Calculated properties

Compound & Case & Functional & Remark & Result \\
\hline
pristine (0001) facet of hexagonal-phase La₂O₃ & C atom (in C2H6N; bonded to 3 H and N) of the adsorbed product of the step SiMe3(NMe2) → SiMe3* + NMe2*, coverage 0.83 per nm² & r²SCAN on r²SCAN+rVV10 geometries & the product may have lower forms; a little less sure, as it converged slowly & Bader charge on C in the core-hole state, including the charge of the hole -0.75 e; gain in QTAIM electron population of the adsorbate due to the core hole (exaggerates the charge transfer) 0.18 \\
amorphous indium zinc oxide with an atomic In:Zn ratio of 1:5 & Zn atom (bonded to 4 O; 3.76 Å from the defect) at an O vacancy holding two H (charge 0; as two H on metals; the missing O was bonded to 3 In; nearest metals In at 2.0 Å, In at 2.3 Å, In at 2.8 Å, Zn at 3.5 Å and Zn at 3.6 Å) & r²SCAN & not checked against measurements; a learned potential made the glass; with the core hole its sign may differ & Zn 1s binding energy shift without final-state effects, relative to the Zn average in the defect-free film -0.26 eV; initial-state zinc 1s core-electron binding energy minus that of the same atom without the defect 0.07 eV \\